Simulation summary

- monoclinic Ba2AuSi2 (No. 12): r2SCAN orbital-resolved DOS at EF for Ba 5d (eV⁻¹ per Ba atom) 0.43, orbital-resolved DOS at EF for Au 5d (eV⁻¹ per Au atom) 0.097, orbital-resolved DOS at EF for Si 3p (eV⁻¹ per Si atom) 0.56